- HgTe [P3221], (10-10) surface, 10.9 Å film: GGA-PBE surface energy 0.13 J/m2
- RuCoGeSi [No. 4], (100) slab, 13.9 Å slab: r²SCAN (remark: doubtful: it includes the strain energy of another functional's geometry) surface energy 1.86 J/m2
- alpha-Li₃N, (101̄0) slab, 12.5 Å slab: r²SCAN (remark: doubtful: it includes the strain energy of another functional's geometry) surface energy 0.56 J/m2
- Hg2AsI [R3m], (11-20) surface, 4.5 Å film: PET-MAD-S 1.6 (machine-learned potential) surface energy 0.08 J/m2
- MoCrAl [No. 107], (110) slab, 4.3 Å slab: GGA-PBEsol (remark: doubtful) surface energy 2.35 J/m2
- SnSeS [Imma], (110) surface, 8.1 Å film: PET-MAD-S 1.6 (machine-learned potential) surface energy 0.35 J/m2
- rocksalt LiCl, (110) slab, 14.3 Å slab: LAK (remark: doubtful: it includes the strain energy of another functional's geometry) surface energy 0.43 J/m2
- Pd [Fm-3m], (001) surface, 5.9 Å film: EAM (force field) surface energy 1.36 J/m2; vs measured: Pd (fcc, Fm-3m): mean surface energy = 2.1 J/m²
- wurtzite InSb, (112̄0) slab, 6.9 Å slab: GGA-PBEsol surface energy 0.42 J/m2
- Ag₂In₃ [No. 164], (101̄0) slab, 12.2 Å slab: DFT-LDA (remark: doubtful: it includes the strain energy of another functional's geometry) surface energy 0.87 J/m2
- FeB-type TiSi [Pnma], (100) surface, 16.3 Å film: r2SCAN+rVV10 surface energy 2.72 J/m2
- CrB-type NbB, (001) slab, 4.7 Å slab: MACE-MPA-0 (machine-learned potential) surface energy 3.06 J/m2
- bcc Fe [No. 229], (111) slab, 4.8 Å slab: EAM (force field) surface energy 2.64 J/m2; vs measured: Fe (bcc, Im-3m): mean surface energy = 2.1 J/m²
- ordered Ti₀.₅Zr₀.₅N [No. 123], (110) slab, 11.0 Å slab: r2SCAN+SOC (remark: doubtful: it includes the strain energy of another functional's geometry) surface energy 1.45 J/m2
- LaIrGe₃ [No. 107], (100) slab, 8.9 Å slab: revPBE (remark: doubtful: it includes the strain energy of another functional's geometry) surface energy 0.87 J/m2
- ZrO₂ [No. 137], (100) slab, 8.9 Å slab: TPSS (remark: doubtful: it includes the strain energy of another functional's geometry) surface energy 1.40 J/m2; vs measured: ZrO2 (tetragonal, P42/nmc): mean surface energy = 0.9 J/m² (nanostructure, surface enthalpy, nanocrystalline samples, area from XRD crystallite size, oxide melt solution calorimetry)